Formula & Space group & Case & Method & Remark & Result \\
\hline
Ag2CoI4 & P-42m & spins parallel & PBEsol+SOC & - & maximum site-projected spin moment 2.259 μB; maximum absolute local orbital moment 0.233 μB \\
Cs3TeO3F3 & R3 & - & DFT (PBEsol) & - & min. optical phonon freq. at Γ (imag. as negative) 33.55 cm⁻¹; average ε_∞ 2.786; long-wavelength refractive index n_∞ averaged over polarisation directions 1.669; refractive index difference n_e − n_o -0.015 \\
Ti2FePd9 & P4/mmm & - & r2SCAN meta-GGA & - & average volume per atom 14.7 Å³/atom \\
intermetallic RhTi₄Al₅ & P4/mmm, #123 & - & HISS & without LO-TO splitting & highest phonon wavenumber at q = 0 (without LO–TO splitting) 367 cm⁻¹ \\